Calculated properties

Rh (Fm-3m), arsenic atoms randomly occupying rhodium lattice sites, concentration of 2.9 per 100 host sites
functional: DFT-PBEsol
minimum As–As nearest-neighbor distance: 3.03 Å
minimum As–Rh nearest-neighbor distance: 2.51 Å
minimum Rh–Rh nearest-neighbor distance: 2.61 Å